{"formula": "IrAl intermetallic", "sg": "Pm-3m", "case": "suspended (110)-oriented film, 1.06 nm in thickness,, 5 atomic layers thick, [001] transport direction, T = 300 K", "xc": "RPBE on rescaled r2SCAN geometries", "remark": "not checked against measurements", "Sharvin conductance per unit width with EF shifted by -0.2 eV [G₀/nm]": 11.6, "Sharvin conductance per unit width with EF shifted by -0.1 eV [G₀/nm]": 11.2, "Sharvin conductance per unit width with EF shifted by +0.1 eV [G₀/nm]": 9.77, "Sharvin conductance per unit width with EF shifted by +0.2 eV [G₀/nm]": 9.06}
{"formula": "molybdenum", "sg": "Im-3m", "case": "suspended (110)-oriented film, 1.78 nm in thickness,, 8 atomic layers thick, [001] transport direction, T = 300 K", "xc": "PBEsol on rescaled r2SCAN geometries", "remark": "not checked against measurements", "ballistic conductance divided by width (Gb/W) [G₀/nm]": 32.2, "ballistic Landauer conductance per cross-sectional area G/A [×10¹⁵ S/m²]": 1.41, "area-normalized ballistic conductance relative to bulk": 1.07, "electrical conductivity normalized to the bulk value for the same constant relaxation time": 0.928}
{"formula": "nickel monosilicide", "sg": "Pnma", "case": "suspended (010)-oriented film, 0.67 nm in thickness,, 4 atomic layers thick, [001] transport direction, T = 300 K", "xc": "DFT (r2SCAN)", "remark": "not checked against measurements", "Sharvin conductance per unit width with EF shifted by -0.2 eV [G₀/nm]": 4.09, "Sharvin conductance per unit width with EF shifted by -0.1 eV [G₀/nm]": 3.80, "Sharvin conductance per unit width with EF shifted by +0.1 eV [G₀/nm]": 4.29, "Sharvin conductance per unit width with EF shifted by +0.2 eV [G₀/nm]": 4.41}
{"formula": "tantalum mononitride", "sg": "P-6m2", "case": "suspended (0001)-oriented film, 2.16 nm in thickness,, 15 atomic planes, both outermost planes Ta, [1-100] transport at 300 K", "xc": "PBEsol on rescaled r2SCAN geometries", "remark": "not checked against measurements; functionals differ widely on its moments", "ballistic conductance divided by width (Gb/W) [G₀/nm]": 9.02, "ballistic Landauer conductance per cross-sectional area G/A [×10¹⁵ S/m²]": 0.324, "area-normalized ballistic conductance relative to bulk": 6.99, "electrical conductivity normalized to the bulk value for the same constant relaxation time": 6.45}
{"formula": "NiAl", "sg": "Pm-3m", "case": "free-standing 0.61 nm thick (110) film, 3 atomic layers, with 8.6 O atoms/nm² adsorbed in an ordered layer on the top face, 300 K, current along [001]", "xc": "DFT (r2SCAN)", "remark": "not checked against measurements", "ballistic conductance divided by width (Gb/W) [G₀/nm]": 6.71, "ballistic Landauer conductance per cross-sectional area G/A [×10¹⁵ S/m²]": 0.857, "area-normalized ballistic conductance relative to bulk": 0.868, "electrical conductivity normalized to the bulk value for the same constant relaxation time": 0.554, "G_bal/G_bal,clean along the same crystal direction": 0.722}
{"formula": "iridium", "sg": "Fm-3m", "case": "suspended (100)-oriented film, 1.16 nm in thickness,, thickness: 6 atomic layers, top-side adsorbate: ordered H at 6.7 atoms/nm², temperature: 300 K, transport direction: [011]", "xc": "PBEsol + non-self-consistent spin-orbit coupling on rescaled r2SCAN geometries", "remark": "not checked against measurements", "ballistic conductance divided by width (Gb/W) [G₀/nm]": 17.9, "ballistic Landauer conductance per cross-sectional area G/A [×10¹⁵ S/m²]": 1.20, "area-normalized ballistic conductance relative to bulk": 0.620, "electrical conductivity normalized to the bulk value for the same constant relaxation time": 0.424, "G_bal/G_bal,clean along the same crystal direction": 0.824}
{"formula": "ruthenium monoaluminide", "sg": "Pm-3m", "case": "suspended (110)-oriented film, 1.9 nm in thickness,, 9 atomic layers thick, [001] transport direction, T = 300 K", "xc": "PBEsol + non-self-consistent spin-orbit coupling on rescaled r2SCAN geometries", "remark": "not checked against measurements; functionals differ widely on its moments", "Sharvin conductance per unit width with EF shifted by -0.2 eV [G₀/nm]": 27.9, "Sharvin conductance per unit width with EF shifted by -0.1 eV [G₀/nm]": 28.4, "Sharvin conductance per unit width with EF shifted by +0.1 eV [G₀/nm]": 27.5, "Sharvin conductance per unit width with EF shifted by +0.2 eV [G₀/nm]": 23.8}
{"formula": "rhodium monosilicide", "sg": "P213", "case": "suspended (111)-oriented film, 1.08 nm in thickness,, [10-1] transport at 300 K, 16 atomic planes, top and bottom surfaces differ, upper one terminated by Rh and cut 0.81 Å above the nearest underlying Si plane", "xc": "PBEsol on rescaled r2SCAN geometries", "remark": "not checked against measurements", "Sharvin conductance per unit width with EF shifted by -0.2 eV [G₀/nm]": 2.75, "Sharvin conductance per unit width with EF shifted by -0.1 eV [G₀/nm]": 3.31, "Sharvin conductance per unit width with EF shifted by +0.1 eV [G₀/nm]": 1.83, "Sharvin conductance per unit width with EF shifted by +0.2 eV [G₀/nm]": 1.24}
{"formula": "niobium metal", "sg": "Im-3m", "case": "suspended (110)-oriented film, 1.88 nm in thickness,, 8 atomic layers thick, [1-1-1] transport direction, T = 300 K", "xc": "PBEsol + non-self-consistent spin-orbit coupling on rescaled r2SCAN geometries", "remark": "not checked against measurements", "ballistic conductance divided by width (Gb/W) [G₀/nm]": 34.1, "ballistic Landauer conductance per cross-sectional area G/A [×10¹⁵ S/m²]": 1.42, "area-normalized ballistic conductance relative to bulk": 0.743, "electrical conductivity normalized to the bulk value for the same constant relaxation time": 0.614}
{"formula": "tantalum monoarsenide", "sg": "I41md", "case": "suspended (112)-oriented film, 0.67 nm in thickness,, asymmetric slab of 6 atomic layers, Ta-terminated top surface, T = 300 K, transport along [1-10]", "xc": "PBEsol on rescaled r2SCAN geometries", "remark": "not checked against measurements; functionals differ widely on its moments; very sensitive to the Fermi level", "Sharvin conductance per unit width with EF shifted by -0.2 eV [G₀/nm]": 3.69, "Sharvin conductance per unit width with EF shifted by -0.1 eV [G₀/nm]": 2.95, "Sharvin conductance per unit width with EF shifted by +0.1 eV [G₀/nm]": 3.85, "Sharvin conductance per unit width with EF shifted by +0.2 eV [G₀/nm]": 3.00}
{"formula": "titanium mononitride", "sg": "Fm-3m", "case": "suspended (100)-oriented film, 0.64 nm in thickness,, 3 atomic layers thick, [011] transport direction, T = 300 K", "xc": "DFT (r2SCAN)", "remark": "not checked against measurements", "ballistic conductance divided by width (Gb/W) [G₀/nm]": 9.66, "ballistic Landauer conductance per cross-sectional area G/A [×10¹⁵ S/m²]": 1.18, "area-normalized ballistic conductance relative to bulk": 0.937, "electrical conductivity normalized to the bulk value for the same constant relaxation time": 0.917}
{"formula": "gold", "sg": "Fm-3m", "case": "suspended (111)-oriented film, 1.91 nm in thickness,, 8 atomic layers thick, [1-21] transport direction, T = 300 K", "xc": "PBEsol + non-self-consistent spin-orbit coupling on rescaled r2SCAN geometries", "remark": "not checked against measurements", "ballistic conductance divided by width (Gb/W) [G₀/nm]": 21.0, "ballistic Landauer conductance per cross-sectional area G/A [×10¹⁵ S/m²]": 0.862, "area-normalized ballistic conductance relative to bulk": 0.975, "electrical conductivity normalized to the bulk value for the same constant relaxation time": 0.964}